| Compound | Case | Theory | Remark | Log10 of the zero-point-corrected reverse rate per second (at 125 °C) | Log10 of the zero-point-corrected reverse rate per second (at 400 °C) |
|---|---|---|---|---|---|
| a Ge dangling bond (backed by two Si and one Ge) near the interface of SiO2 on relaxed Si0.75Ge0.25(001) | 1.4 Å into the Si0.75Ge0.25 from interface 1, total charge +1, reaction: Ge-H + H on an anion → bare Ge + H2 | HSE06 + transition-state theory with a kT/h prefactor | one path at one site in one model; this method missed its lab check | 8.8 | 10.7 |